DFT results

amorphous InGaZnO4 of low density (5.53 g/cm³), Ga atom (bonded to 4 O; 3.61 Å from the defect) at an O vacancy holding one H (charge -1; as H on metal; the missing O was bonded to 1 In, 2 Ga and 1 Zn; nearest metals Ga at 1.8 Å, In at 2.5 Å, Ga at 2.5 Å, Zn at 2.7 Å and Zn at 2.9 Å)
functional: DFT-r2SCAN
remark: not checked against measurements; a learned potential made the glass; it may ionize in a larger cell; metals trap two of the electrons, and in HSE06 such forms are almost never as stable as charge +1; includes a lasting rearrangement of the glass; without the cell's charged background, about 0.2 eV higher per unit of positive charge; with the core hole its sign may differ
initial-state Ga 1s core-level binding energy shift relative to the Ga average in the defect-free film: -0.51 eV
initial-state Ga 1s core-level binding energy shift relative to the same atom in the defect-free structure: -0.30 eV